First-principles data

rev-vdW-DF2 predicts that a sheet of Ge2SSe [Pmc21] (2 layers) has a mean NN distance of 2.480 Å, a vertical height h between the lowest and highest atoms of 7.999 Å and an avg. interlayer spacing of 5.372 Å.
DFT-r2SCAN predicts that the (0001) face of Au2Cu3 [No. 166] (slab thickness = 14.3 Å) has a mean NN distance of 2.517 Å, a film thickness measured between the outermost atomic centers of 13.22 Å and a shortest interatomic contact of 2.432 Å.
DFT-HSE06 predicts that the (010) face of BaScCuTe3 [No. 11] (slab thickness = 8.5 Å) has a mean NN distance of 2.781 Å, a film thickness measured between the outermost atomic centers of 7.321 Å and a shortest interatomic contact of 2.551 Å.
DFT-HSE06 predicts that the (010) face of SnHg3Se4 [No. 31] (slab thickness = 15.0 Å) has a mean NN distance of 2.653 Å, a film thickness measured between the outermost atomic centers of 13.34 Å and a shortest interatomic contact of 2.608 Å.
DFT-HSE06 predicts that the (11-20) face of MgZrO3 [No. 148] (slab thickness = 5.3 Å) has a mean NN distance of 1.969 Å, a film thickness measured between the outermost atomic centers of 4.665 Å and a shortest interatomic contact of 1.912 Å.
r²SCAN+D3(BJ) gives an ultrathin sheet of Zr2TaSe6 [No. 12] (thickness 1 layer) a mean NN distance of 2.635 Å, a vertical height h between the lowest and highest atoms of 3.243 Å, a unit cell dimension a of 3.679 Å and a lattice constant b of 19.17 Å.
DFT-r2SCAN predicts that the (11-20) face of CaGeO3 [No. 148] (slab thickness = 10.3 Å) has a mean NN distance of 1.938 Å, a film thickness measured between the outermost atomic centers of 9.741 Å and a shortest interatomic contact of 1.759 Å.
HSE06+D3 predicts that a sheet of Mo3S3SeTe2 [Cm] (1 layer) has a mean NN distance of 2.466 Å, a vertical height h between the lowest and highest atoms of 3.618 Å and a unit cell dimension a of 5.653 Å.
HSE06+D3 predicts that a sheet of In7GaSe8 [R3m] (2 layers) has a mean NN distance of 2.594 Å, a vertical height h between the lowest and highest atoms of 13.90 Å and an avg. interlayer spacing of 8.493 Å.
DFT-r2SCAN gives the (10-10) face of Sc4Au3Sn [No. 166] (slab thickness = 6.9 Å) a mean NN distance of 2.799 Å, a film thickness measured between the outermost atomic centers of 5.415 Å and a shortest interatomic contact of 2.721 Å.
DFT-r2SCAN gives the (0001) face of Ir3Rh [No. 194] (slab thickness = 6.6 Å) a mean NN distance of 2.684 Å, a film thickness measured between the outermost atomic centers of 4.392 Å and a shortest interatomic contact of 2.682 Å.
DFT-r2SCAN gives the (010) face of Mo3CoNi2Si3 [No. 44] (slab thickness = 6.1 Å) a mean NN distance of 2.334 Å, a film thickness measured between the outermost atomic centers of 4.354 Å and a shortest interatomic contact of 2.260 Å.
DFT-r2SCAN gives the (100) surface of YTi2Co2 [I4/mmm] (12.3 Å film) a mean NN distance of 2.413 Å, a film thickness measured between the outermost atomic centers of 10.21 Å and a shortest interatomic contact of 2.203 Å.
DFT-PBEsol predicts that the (001) face of Fe5Co6Si [No. 71] (slab thickness = 5.9 Å) has a mean NN distance of 2.361 Å, a film thickness measured between the outermost atomic centers of 4.031 Å and a shortest interatomic contact of 2.299 Å.
DFT-r2SCAN predicts that the (001) surface of AgAl3 [P4/nmm] (15.8 Å film) has a mean NN distance of 2.825 Å, a film thickness measured between the outermost atomic centers of 14.06 Å and a shortest interatomic contact of 2.804 Å.
DFT-r2SCAN predicts that the (110) surface of WRu2Si [P4/mmm] (6.0 Å film) has a mean NN distance of 2.510 Å, a film thickness measured between the outermost atomic centers of 4.466 Å and a shortest interatomic contact of 2.450 Å.
DFT-PBEsol gives the (11-20) surface of La2Ag2SiSn [P3m1] (4.6 Å film) a mean NN distance of 2.796 Å, a film thickness measured between the outermost atomic centers of 3.027 Å and a shortest interatomic contact of 2.598 Å.
DFT-PBEsol predicts that a (11-20) slab of PdSe (roughly 11 Å in thickness, outermost Se sites occupied by S) has a mean NN distance of 2.446 Å, a vertical height h between the lowest and highest atoms of 8.791 Å and a minimum distance d_min from a substitution site to any atom in the rest of the slab of 2.393 Å.
DFT-HSE06 predicts that the (11-20) face of Rb2LiRhBr6 [No. 164] (slab thickness = 7.3 Å) has a mean NN distance of 2.678 Å, a film thickness measured between the outermost atomic centers of 6.838 Å and a shortest interatomic contact of 2.473 Å.
DFT-r2SCAN predicts that the (001) face of YMoN3 [No. 15] (slab thickness = 11.5 Å) has a mean NN distance of 1.907 Å, a film thickness measured between the outermost atomic centers of 10.72 Å and a shortest interatomic contact of 1.729 Å.
DFT-r2SCAN predicts that the (11-20) face of Mg4IrPtSi2 [No. 187] (slab thickness = 8.4 Å) has a mean NN distance of 2.559 Å, a film thickness measured between the outermost atomic centers of 6.775 Å and a shortest interatomic contact of 2.290 Å.
DFT-PBEsol gives the (101) surface of LaCo2As2 [I4/mmm] (7.5 Å film) a mean NN distance of 2.404 Å, a film thickness measured between the outermost atomic centers of 6.437 Å and a shortest interatomic contact of 2.223 Å.
DFT-PBEsol predicts that a (100) film of MoIr8 (about 8 Å thick ({110} on the underlying cubic axes), with Pd for the outermost Ir) has a mean NN distance of 2.631 Å, a vertical height h between the lowest and highest atoms of 6.742 Å and a minimum distance d_min from a substitution site to any atom in the rest of the slab of 2.620 Å.
DFT-r2SCAN gives the (010) face of SrPt2InSb [No. 11] (slab thickness = 6.8 Å) a mean NN distance of 2.759 Å, a film thickness measured between the outermost atomic centers of 5.010 Å and a shortest interatomic contact of 2.576 Å.
DFT-r2SCAN predicts that the (100) face of TaCo4Ga3 [No. 139] (slab thickness = 4.1 Å) has a mean NN distance of 2.451 Å, a film thickness measured between the outermost atomic centers of 2.654 Å and a shortest interatomic contact of 2.441 Å.
DFT-r2SCAN predicts that the (100) face of La2Pd2Sn [No. 127] (slab thickness = 3.9 Å) has a mean NN distance of 2.807 Å, a film thickness measured between the outermost atomic centers of 2.313 Å and a shortest interatomic contact of 2.787 Å.
DFT-PBEsol predicts that the (110) surface of TmVO4 [I41/amd] (7.5 Å film) has a mean NN distance of 1.795 Å, a film thickness measured between the outermost atomic centers of 6.934 Å and a shortest interatomic contact of 1.695 Å.
DFT-HSE06 predicts that the (010) face of RbHg2InTe4 [No. 23] (slab thickness = 4.4 Å) has a mean NN distance of 2.816 Å, a film thickness measured between the outermost atomic centers of 3.186 Å and a shortest interatomic contact of 2.638 Å.
DFT-r2SCAN gives the (100) face of Nb3W4Mo4 [No. 12] (slab thickness = 14.3 Å) a mean NN distance of 2.672 Å, a film thickness measured between the outermost atomic centers of 12.71 Å and a shortest interatomic contact of 2.563 Å.
DFT-r2SCAN predicts that the (110) face of V3Cr5 [No. 123] (slab thickness = 4.0 Å) has a mean NN distance of 2.276 Å, a film thickness measured between the outermost atomic centers of 1.912 Å and a shortest interatomic contact of 2.202 Å.
DFT-r2SCAN gives the (110) face of Y5RhPd4 [No. 123] (slab thickness = 9.8 Å) a mean NN distance of 2.863 Å, a film thickness measured between the outermost atomic centers of 7.492 Å and a shortest interatomic contact of 2.747 Å.
DFT-r2SCAN gives the (110) face of CaZnSn [No. 216] (slab thickness = 9.3 Å) a mean NN distance of 2.788 Å, a film thickness measured between the outermost atomic centers of 8.739 Å and a shortest interatomic contact of 2.554 Å.